Computed values

We ran transition-state theory on rev-vdW-DF2//r2SCAN+rVV10 (no better than guessing on published processes) on the initial uptake of tricarbonyl(2,3-dimethylbutadiene)ruthenium after the inhibitor (dimethylamino)trimethylsilane (100 Pa; a full layer wherever it stays) on bare Ru(0001) surface versus a methylated amorphous SiO₂ surface used to model SiOCH, with 2.8 Si-CH₃ and 1.4 OH per nm² (precursor pressure at the surface 10 Pa) (remark: this method missed its lab check on sticking probabilities; first steps on ideal surfaces, not a film's selectivity; one patch of a glass that a learned potential made; the limits are for a further step that takes 1 s or no time; the slab may have a lower form; this approach missed its lab check on selectivity; uptake on Ru(0001) is rough; uptake on SiOCH is rough) and found that its lower limit of log10 of the uptake-rate ratio Ru(0001)/SiOCH at 150 °C is 4.9, its lower limit of log10 of the uptake-rate ratio Ru(0001)/SiOCH at 250 °C is 3.9, its lower limit of log10 of the uptake-rate ratio Ru(0001)/SiOCH at 350 °C is 3.3, its upper estimate of log10 of the uptake rate on Ru(0001) relative to SiOCH at 150 °C is 6.4, its upper estimate of log10 of the uptake rate on Ru(0001) relative to SiOCH at 250 °C is 7.5 and its upper estimate of log10 of the uptake rate on Ru(0001) relative to SiOCH at 350 °C is 8.3.